CuCrF6 [P-1]
functional: HSE06 hybrid DFT
ρ_calc: 3.70 g/cm³

Pd3Pb2S2 [R-3m]
functional: r2SCAN meta-GGA
enthalpy of formation: -0.48 eV atom⁻¹

HfB [R-3m]
functional: GGA-PBE
ρ_calc: 11.79 g/cm³
energy relative to competing phases: 29 meV atom⁻¹
cohesive energy of the solid: 7.06 eV atom⁻¹
DOS(E_F): 0.32 per eV per atom
experimental value: HfB (cubic B1, Fm-3m): density = 12.8 g/cm³ (theoretical, from lattice)

Lu6MnPb2 [P-62m]
functional: r2SCAN meta-GGA
net magnetic moment μ: 0.02 μB per atom